{"compound": "zircon GdVO4", "system": "-1% (001) biaxial strain", "method": "SevenNet-0 (machine-learned potential)", "elastic strain energy [meV per atom]": 1.867, "mean in-plane stress σ∥ (positive = tensile) [GPa]": -2.154}
{"compound": "spinel ZnGa2O4", "system": "[111] axis strained by +3.6%, remaining dimensions unchanged", "method": "PBEsol", "elastic strain energy [meV per atom]": 13.01, "axial stress under uniaxial loading (tensile positive) [GPa]": 11.30}
{"compound": "Hf2W2AlC3", "space_group": "P-3m1", "system": "+3% biaxial strain in the (0001) plane", "method": "SevenNet-l3i5 (machine-learned potential)", "elastic strain energy [meV per atom]": 19.50, "mean in-plane stress σ∥ (positive = tensile) [GPa]": 7.849}
{"compound": "BiSbS3", "system": "two-dimensional (2D) nanosheet, in-plane εxx = εyy = +1.6%", "method": "PBEsol", "elastic strain energy [meV per atom]": 3.885, "mean in-plane stress (σxx + σyy)/2 (negative in compression) [N/m]": 1.493}
{"compound": "L12 Pd3Sn", "system": "uniaxial strain ∥ [111]: -0.5%", "method": "PBEsol", "elastic strain energy [meV per atom]": 0.354, "axial stress under uniaxial loading (tensile positive) [GPa]": -1.099}
{"compound": "rhombohedral Hg2PI", "space_group": "R3m", "system": "uniaxial strain ∥ [11-20]: +1.2%", "method": "PBE+D3(BJ)", "elastic strain energy [meV per atom]": 0.348, "axial stress under uniaxial loading (tensile positive) [GPa]": 0.378}
{"compound": "monoclinic GeSiN2O", "space_group": "Cm", "system": "-0.75% (001) biaxial strain", "method": "PBE", "elastic strain energy [meV per atom]": 1.545, "mean in-plane stress σ∥ (positive = tensile) [GPa]": -2.203}
{"compound": "tetragonal Mn6ZnGeC2", "space_group": "P4/mmm", "system": "[001] axis strained by +1.5%, remaining dimensions unchanged", "method": "SevenNet-l3i5 (machine-learned potential)", "elastic strain energy [meV per atom]": 2.172, "axial stress under uniaxial loading (tensile positive) [GPa]": 3.902}
{"compound": "tetragonal KBa4Sb3O", "space_group": "I4/mcm", "system": "uniaxial strain ∥ [001]: +2%", "method": "MACE-MPA-0 (machine-learned potential)", "elastic strain energy [meV per atom]": 1.801, "axial stress under uniaxial loading (tensile positive) [GPa]": 0.795}
{"compound": "W2MoS3Se3", "system": "sheet, +3.6% uniaxial strain in its plane, at right angles to a shortest lattice vector, other dimensions held", "method": "GFN1-xTB (tight binding)", "elastic strain energy [meV per atom]": 11.50, "uniaxial membrane stress (negative in compression) [N/m]": 3.195}
{"compound": "trigonal SnGe4Si", "space_group": "P3m1", "system": "(11-20) in-plane biaxial strain of -2.25%, no out-of-plane cell relaxation", "method": "PBE", "elastic strain energy [meV per atom]": 11.84, "mean in-plane stress σ∥ (positive = tensile) [GPa]": -3.569}
{"compound": "trigonal SiGe", "space_group": "P3m1", "system": "+3% (0001) biaxial strain", "method": "LDA", "elastic strain energy [meV per atom]": 23.07, "mean in-plane stress σ∥ (positive = tensile) [GPa]": 5.623}
{"compound": "CeSb", "space_group": "Fm-3m", "system": "+1% biaxial strain in the (001) plane", "method": "SevenNet-0 (machine-learned potential)", "elastic strain energy [meV per atom]": 2.851, "mean in-plane stress σ∥ (positive = tensile) [GPa]": 1.369}
{"compound": "K2CaC2O6", "space_group": "R-3m", "system": "+3% uniaxial strain along [1-100]", "method": "PBEsol+D3", "elastic strain energy [meV per atom]": 3.458, "axial stress under uniaxial loading (tensile positive) [GPa]": 2.787}
{"compound": "Sc4InN5", "space_group": "R-3m", "system": "-0.5% uniaxial strain along [11-20]", "method": "PET-OMAD-S (machine-learned potential)", "elastic strain energy [meV per atom]": 0.309, "axial stress under uniaxial loading (tensile positive) [GPa]": -1.758}
{"compound": "2H-ScCuO2", "system": "+1.6% (0001) biaxial strain", "method": "PBE", "elastic strain energy [meV per atom]": 4.058, "mean in-plane stress σ∥ (positive = tensile) [GPa]": 3.279}